Computed values

We ran rVV10+SOC on CrSe$_{2}$ (chromium diselenide) in Cmcm and found that its highest spin moment of any atom is 0.975 μB and its largest absolute orbital contribution to an atom's magnetic moment is 0.002 μB.

When the Nb-Ru-Cu compound Nb$_{2}$RuCu in P4/mmm is calculated with r2SCAN meta-GGA, the density is 9.601 g/cm3, the ⟨d$_{NN}$⟩ is 2.758 Å, the lattice parameter a is 3.987 Å, the c-axis lattice parameter is 3.813 Å and the mean distance d$_{avg}$ of the 12 nearest atoms from the Cu site is 2.779 Å.